Calculated properties

the post-reaction complex of the ligand exchange AlF3 + Ga(CH3)3 → Al(CH3)F2 + Ga(CH3)2F in the gas phase (S = 0) was studied in ωB97M-V//ωB97X-D3(BJ) (remark: not checked against measurements), where its H − H(separated reactants) at 298 K equals -162.7 kJ mol⁻¹.

Within r²SCAN, an In atom (neighbours O at 2.09, 2.20, 2.24, 2.27 and 2.31 Å; nearest metal Zn at 2.96 Å; 1.83 Å from the defect) at an O vacancy with one H 2.1 Å away (charge 0; as H on metal; the missing O was bonded to 2 In, 1 Ga and 1 Zn; the metals nearest to the vacant site are In at 1.7 Å, In at 1.8 Å, Ga at 2.5 Å, Zn at 2.6 Å and Zn at 3.2 Å) in amorphous In-Ga-Zn oxide (In:Ga:Zn = 2:1:3) (remark: not checked against measurements; a learned potential made the glass; this method's Ga and In couplings were 30 to 70% too small in two measured radicals; the isotropic part lacks core polarization; this form is never the stable one in HSE06) is found to have an a_iso(¹¹⁵In) of 1415 MHz, an A_min(¹¹⁵In) (hyperfine principal value of smallest magnitude) of 1352 MHz, a second-strongest principal hyperfine coupling to the indium-115 nucleus of 1357 MHz and a ¹¹⁵In A-tensor principal value (largest by absolute value) of 1537 MHz.

A Fe substitutional on Zn in ordered Mg0.5Zn0.5O [No. 26] (alloy with an ordered atomic arrangement) was studied in DD-RSH-CAM (remark: this method missed its lab check on levels), where its E_ZPL (hole capture, initial charge 0) equals 4.62 eV, its Franck–Condon relaxation energy on hole trapping by the 0 charge state equals 1.30 eV, its average phonon energy ⟨ħω⟩ for hole trapping at a defect of charge 0 equals 71 meV, its Huang–Rhys factor (lower bound) for hole capture in the 0 charge state equals 18.2, its classical barrier ΔE_b for non-radiative hole capture in the 0 charge state equals 2.13 eV and its emission maximum assuming radiative hole capture by a center of charge 0 equals 3.32 eV.

Interstitial Pd in sphalerite zinc monoselenide (using elemental reference phases for the atomic chemical potentials) was studied in r2SCAN with HSE06 band edges (remark: a lower state may be missing; not checked against measurements), where its formation energy with the Fermi level at midgap equals 1.58 eV and its defect charge state q (E_F at midgap) equals 0.00 e.

Within optB86b-vdW on r2SCAN geometries, vacancy-mediated migration of K in tantalum heminitride [No. 162] (at a Ta lattice site with a paired Ta vacancy, rich limits bounded by the pure elements or by spontaneously forming vacancies, no competing compounds included) (remark: the same calculation in r2SCAN missed its lab check; diffusion in real samples may be far faster) is found to have an activation energy of diffusion with equilibrium vacancies, Ta-rich of 6.14 eV and an activation energy of diffusion with equilibrium vacancies, N-rich of 4.59 eV.

RhCl adsorbed on the Rh(100) surface was studied in optB88-vdW//rev-vdW-DF2 (remark: the same calculation in rev-vdW-DF2 missed its lab check), where its reaction energy of formation from solid rhodium, gaseous HCl and gaseous H2 equals -0.59 eV.

Within DD-PBE0 on HSE06 geometries, a Li substitutional on Ga paired with a Fe substitutional on Ga in monoclinic gallium sesquioxide (charge +1, spin 3, on the Ga site with 4 O at a mean 1.84 Å and the Ga site with 6 O at a mean 2.00 Å, about C1 symmetry) is found to have a net unpaired spin on all iron atoms combined of 3.58 electrons, a net unpaired spin on all gallium atoms combined of -0.01 electrons, a net unpaired spin on all lithium atoms combined of 0.00 electrons and a net unpaired spin on all oxygen atoms combined of 2.43 electrons.

The O atom (of those within 4 Å) whose 1s level changes most at an O vacancy (charge 0) in amorphous phase of In-Ga-Zn-O with 2:3:1 cation stoichiometry was studied in r2SCAN with a full core hole (remark: such values missed their lab check; a learned potential made the glass; some sites may ionize in a larger cell; some sites include a lasting rearrangement of the glass), where its chemical shift of the O K-edge NEXAFS onset from the same atom's defect-free value, mean across the 3 sites with 3 In and 1 Zn in the first coordination shell equals -0.45 eV, its chemical shift of the O K-edge NEXAFS onset from the same atom's defect-free value, mean across the 5 sites with 1 In and 2 Ga in the first coordination shell equals -0.41 eV, its O K-edge NEXAFS onset shift from the defect-free reference at the same atom, averaged over 4 sites with 1 In, 1 Ga and 1 Zn nearest neighbors equals -0.07 eV, its ⟨ΔE_centroid⟩ (O K-edge XAS, same atom with defect minus without, mean over 32 sites) equals -0.05 eV, its lowest value over 32 sites of the oxygen K-edge X-ray absorption centroid shift, referenced to the same atom without the defect equals -0.81 eV and its shift in the center of gravity of the O K-edge absorption spectrum relative to the same atom in the defect-free structure, highest value among 32 sites equals 0.52 eV.

Within r2SCAN on HSE06 geometries, B on Al's site next to S on N's site in wurtzite AlN [P63mc] (charge 0, spin 1/2, about Cs symmetry, nucleus: Al with 4 N at 1.90 to 1.97 Å, 3.24 Å from the atom with the most spin) (remark: this charge is never the stable one) is found to have an e²qQ/h of ²⁷Al of 3.13 MHz and an atomic spin population (Voronoi partitioning) of 0.026 electrons.

An Ir substitutional on Zn in IGZO [No. 160] (orientationally averaged, ordered configuration, 1×10²⁰ cm⁻³ defects in the +3 charge state, without scattering by free carriers) was studied in HSE06 (partly with r2SCAN force constants) + T-matrix and Boltzmann transport (remark: the same calculation in r2SCAN missed its lab check on dopants that give free carriers; the real, disordered material conducts heat much less well), where its κ_lat at room temperature with the defects modeled as pure mass disorder equals 18.7 W/(m K).

Within transition-state theory on HSE06-D3(BJ)//r2SCAN+rVV10, the reaction O-TaCl2(OH)2* + H2O → O-TaCl(OH)3* + HCl (co-reactant's ligand exchange; following O-H* + TaCl5 → O-TaCl4* + HCl and then O-TaCl4* + H2O → O-TaCl3(OH)* + HCl and then O-TaCl3(OH)* + H2O → O-TaCl2(OH)2* + HCl; the grafted Ta is bonded to one O and one OH of the surface) on α-cristobalite SiO2(101) surface with 4.9 single silanol groups/nm² (simulation box cross-sectional area: 1.63 nm2) (remark: r2SCAN+rVV10 missed its lab check on barriers; the products lie above the transition state; the saddle may be that of another motion) is found to have a log_10 r for barrier crossing from the gas phase (r in s⁻¹ per unoccupied site, p = 1 Torr, T = 100 °C) of 2.2, a log_10 r for barrier crossing from the gas phase (r in s⁻¹ per unoccupied site, p = 1 Torr, T = 200 °C) of 2.2, a log_10 r for barrier crossing from the gas phase (r in s⁻¹ per unoccupied site, p = 1 Torr, T = 300 °C) of 2.2, a log_10 r for barrier crossing from the gas phase (r in s⁻¹ per unoccupied site, p = 1 Torr, T = 400 °C) of 2.2, a log10(k/s⁻¹) from the adsorbed state at 100 °C of 3.4 and a log10(k/s⁻¹) from the adsorbed state at 200 °C of 5.4.

A surface Si atom (bonded to Si and 2 Ge, and to C of the adsorbate; 0.5 Å below the adsorbate-free surface's top heavy atom) beside intact adsorbed RuCp2 on p(2×2) asymmetric-dimer phase of clean Si0.5Ge0.5(100) (surface coverage 0.82 nm⁻²) was studied in HSE06 ΔSCF on r2SCAN+rVV10 geometries (remark: its lab check passed, but had no case like this; one random arrangement of the alloy; partly dissociated, with a bond stretched by over 18%), where its E_B(Si 2p3/2) (adsorbate-free surface E_vac = 0, calibrated to one experimental line) equals 104.19 eV and its Si 2p3/2 BE shift from the substrate signal equals -0.03 eV.

Within HSE06 (partly with r2SCAN force constants) + T-matrix and Boltzmann transport, interstitial Au in cubic indium monophosphide [No. 216] (1E20 defects/cc, defect charge +1, free-carrier scattering off) (remark: the same calculation in r2SCAN missed its lab check on dopants that give free carriers; the defect's scattering is probably a little low; rough, as an atom is too loosely held to be harmonic) is found to have an average phonon-defect relaxation rate 1/τ at 0.5 THz, force-constant change only of 0.053 ns⁻¹, an average phonon-defect relaxation rate 1/τ at 1 THz, force-constant change only of 2.0 ns⁻¹, an average phonon-defect relaxation rate 1/τ at 1.5 THz, force-constant change only of 69 ns⁻¹, an average phonon-defect relaxation rate 1/τ at 2 THz, force-constant change only of 74 ns⁻¹ and an average phonon-defect relaxation rate 1/τ at 3 THz, force-constant change only of 75 ns⁻¹.

Within HSE, interstitial H in orthorhombic perovskite lead(II) zirconate [No. 55] (remark: a lower state may be missing; the carriers may be the host's own; a charge may not be stable; a further charge may be stable) is found to have a q_min (lowest stable charge state) of -1 e.

Within PBEsol on HSE06 geometries, interstitial H paired with an Al substitutional on Si in zircon-type hafnium(IV) silicate (charge +1, spin 1/2, about C1 symmetry, nucleus: O with 1 Si at 1.63 Å and 2 Hf at 2.12 to 2.33 Å, 2.67 Å from the atom with the most spin) is found to have a ¹⁷O isotropic hyperfine coupling constant of -4.90 MHz, a ¹⁷O anisotropic HFCC A_aniso (A∥ = A_iso + 2A_aniso) of -11.6 MHz, a ¹⁷O quadrupole coupling constant of 2.44 MHz and an atomic spin population (Voronoi partitioning) of 0.073 electrons.

the polar o-phase of ZrO2 (Pca2₁) (ε_xx = ε_yy = +2% referred to the polar phase's (011) plane, this phase's own lowest-energy orientation) was studied in LDA (remark: not checked against measurements), where its shortest lattice parameter of the pseudocubic cell equals 5.018 Å, its middle pseudocubic lattice parameter equals 5.046 Å and its max(a_pc, b_pc, c_pc) equals 5.318 Å.

Within RPBE//r2SCAN+rVV10, the etch step (*Ge)2GeBr2 + HBr(g) → (*Ge)GeBr3 + *GeH (HBr breaking the Ge-Ge back bond; once the site has reacted with 1 HBr) on Ge(100)-(2×1):Br with one Br per dimer atom (simulation box with 1.28 nm² in-plane area) (remark: r2SCAN+rVV10 missed its lab check on barriers; a higher saddle may lie on the way; includes the strain of a crowded layer) is found to have an intrinsic activation barrier (referenced to the adsorbed reactants) of 1.97 eV, a transition-state energy minus the sum of the isolated reactant energies of 2.03 eV, an E_a,rev of 1.32 eV and an effective activation energy E_a,eff (greatest rise from any state to any later state) of 2.03 eV.

Within r2SCAN-D4//ωB97X-D3(BJ), the gas-phase protolysis NiCp2 + CH3SH → Ni(CH3S)Cp + CpH (remark: the same calculation in ωB97M-V missed its lab check on transition metals' reaction enthalpies) is found to have a Δ_rH(298 K) of 62.3 kJ mol⁻¹.

A Cl atom (in ClMoO2; bonded to Mo, and to Y of the surface) of reacted MoO2Cl2 (split into ClMoO2 (on O and Y) and Cl (on Y)) on hydroxylated bixbyite Y2O3(111), with 3.1 bridging OH per nm² (coverage 0.52 per nm²) was studied in r2SCAN on r2SCAN+rVV10 geometries (remark: other products may be lower), where its Cl Bader charge (ground state) equals -0.65 e, its Cl Bader charge (core-hole state, incl. hole charge) equals 0.04 e and its Bader electrons gained by the adsorbate upon core-hole creation (overestimates the charge transfer) equals 0.27.

Within HSE06 on r2SCAN geometries, an In atom (neighbours O at 2.13, 2.17, 2.27 and 2.34 Å; H at 1.84 and 1.87 Å; nearest metal In at 2.96 Å; 1.81 Å from the defect) at an O vacancy holding two H (charge 0; as two H on metals; the missing O was bonded to 2 In and 1 Ga; nearest metals In at 1.8 Å, In at 2.1 Å, Ga at 2.9 Å, In at 3.2 Å and In at 3.5 Å) in amorphous phase of In-Ga-Zn-O with 10:1:1 cation stoichiometry (remark: such values missed their lab check, which had only other elements; a learned potential made the glass) is found to have a C_Q(¹¹⁵In) of -248 MHz and an asymmetry parameter of the nuclear quadrupole interaction of 0.23.

An O atom (bonded to 1 Ga and 2 Zn at 1.82 to 1.94 Å) in amorphous Ga-Zn oxide (Ga:Zn = 1:2) (defect-free, quenched sample 3) was studied in r²SCAN (remark: such values missed their lab check; a learned potential made the glass), where its ¹⁷O quadrupolar coupling constant C_Q equals 3.28 MHz and its asymmetry parameter of the nuclear quadrupole interaction equals 0.41.

Within HSE06 ΔSCF on r2SCAN geometries, a vacancy on the S sublattice paired with a Ti substitutional on Mo in 2H-moly disulfide (2H polytype, at the measured lattice, charge -2, atom: S with 1 Ti at 2.37 Å and 2 Mo at 2.37 Å, 2.4 Å from the defect) (remark: such values missed their lab check, which had only other elements) is found to have a S 2p core-level binding energy shift from the defect-free crystal of -1.39 eV.

A Mn substitutional on Hf in m-hafnium(IV) oxide (q = -2, 5 unpaired spins, phonon–free-carrier scattering neglected, defect density 1×10²⁰ cm⁻³, a < b < c) was studied in r2SCAN + T-matrix and Boltzmann transport (remark: this method missed its lab check on dopants that give free carriers; the defect's scattering is probably a little low; leaves out scattering by the defect's spin or reorientation; the host's anharmonic force constants fit less well than usual), where its κ_L along a at room temperature equals 11.6 W/(m K), its lattice contribution to the thermal conductivity along [010] at room temperature equals 12.8 W/(m K) and its lattice contribution to the thermal conductivity normal to both the a and b axes at room temperature equals 9.92 W/(m K).

Within binary-encounter-Bethe (BEB) theory on G0W0 levels//ωB97X-D3(BJ), gaseous SiPh (name: phenylsilicon) (remark: this method missed its lab check) is found to have a peak total electron-impact ionisation cross-section of 18.1 Å².